Within SCAN, Mg(In) in trigonal Sc2InN3 (P-3m1) (sublattice concentration 1/8) (remark: doubtful: it includes the strain energy of another functional's geometry) is found to have a substitution energy E_sub of -1.35 eV. Within DFT (PBEsol), Sn(Si) in orthorhombic WGeSi (Cmcm) (sublattice concentration 1/12) (remark: doubtful: it includes the strain energy of another functional's geometry) is found to have a substitution energy E_sub of 1.75 eV. the monoclinic Ge5STe4(010) surface (Cm) (slab thickness = 8.3 Å) was studied in HSE06@PBE, where its calculated band gap equals 1.25 eV. the cubic aluminium arsenide(110) surface (slab thickness = 6.1 Å) was studied in DFT (PBE), where its EA equals 5.02 eV. In experiments on AlAs (zincblende, F-43m), the electron affinity is 3.5 eV (298 K).